Calculated properties

A gain peak (mostly the antisymmetric deformation of CH3 bonded to C) in the infrared difference spectrum (after less before, reacting groups only, field normal to the surface, 20 cm-1 line width) of the step O-HfCl3* + iPrOH → O-HfCl2(OiPr)* + HCl (earlier: HfCl4 binds at O-H and loses Cl as HCl) on alpha-cristobalite SiO$_2$ (101) surface carrying 4.9 × 10¹⁴ single silanols/cm² (supercell cross-section 1.6 nm²) was studied in r²SCAN+rVV10 (remark: not checked against measurements; the product may have lower forms), where its height-matched single-line IR intensity gained per simulation cell equals 5.8 km/mol.